Crystal, Symmetry, Method, Remark, Formation energy [eV per atom]
Fe6GaGe, P-6m2, r²SCAN, -, -0.08
Ru₆CoAg, Pm-3, MACE-MPA-0 (machine-learned potential), -, 0.59
FePd₅, P4/mmm, SevenNet-l3i5 (machine-learned potential), -, -0.04
Rb2CaCl2I2, I4/mmm, rSCAN, -, -2.22
Bi₃RuFe₂O₉, C2/m, r²SCAN, -, -1.20
P₂Se₅, C2/m, PET-OMat-S (machine-learned potential), doubtful: it includes the strain energy of another functional's geometry, 0.03
Ni₃In₂, P-3m1, RPA@r2SCAN, doubtful: it includes the strain energy of another functional's geometry, 0.00
CoB, I4₁/amd, HSE, -, -0.06
Sc6Bi2SbTe3, C2/m, r2SCAN+SOC, doubtful: it includes the strain energy of another functional's geometry, -1.13
Zn₃PbHg₂S₆, P1, r²SCAN, -, -0.62
TaTi5C2, Pm, r²SCAN, doubtful: it includes the strain energy of another functional's geometry, -0.50
Ta3Au5, P4/mmm, r²SCAN, -, 0.03
NbHfSTe3, P3m1, optPBE-vdW, -, -0.75
LiO₂, Fm-3m, MACE-MPA-0 (machine-learned potential), -, -0.19
HfGe₂SiO₈, Immm, r²SCAN, -, -2.53
ZrPdAg, I4mm, MACE-MPA-0 (machine-learned potential), -, -0.47
AlGaSSe₂, P1, PET-OMat-S (machine-learned potential), -, -0.75
UIrSb, F-43m, HSE, -, -0.79
WTiS₄, Cm, r2SCAN+D3(BJ), -, -1.13
Cu₂CdSiSSe₃, Cm, DFT-LDA, doubtful: it includes the strain energy of another functional's geometry, -0.41
Ti₅Mg₃, Cmmm, DFT-LDA, doubtful: it includes the strain energy of another functional's geometry, 0.21
Au₂CuIn, Pmmn, optB88-vdW, doubtful: it includes the strain energy of another functional's geometry, -0.08
La3Pd4Pb4, Immm, r2SCAN+SOC, doubtful: it includes the strain energy of another functional's geometry, -0.70
Ba4SSe3, Cmmm, HSE, -, -2.30